Calculated properties

With HSE06 ΔSCF on r2SCAN+rVV10 geometries, we obtain for a surface Hf atom (bonded to 4 O, and to N of the adsorbate; 1.0 Å below the adsorbate-free surface's top heavy atom) beside reacted SiH(NMe2)3 (split into C4H13N2Si (on Hf and O) and C2H6N (on Hf)) on bare m-HfO2(001) surface (adsorbed at an areal density of 0.95/nm²) (remark: its lab check passed, but had no case like this; the surface is metastable, as it has a lower form; its calibration, in a metal, may not carry over; other products may be lower; less sure for a transition metal in a compound) an EB(Hf 4f7/2) (adsorbate-free surface E_vac = 0, calibrated to one experimental line) of 21.88 eV.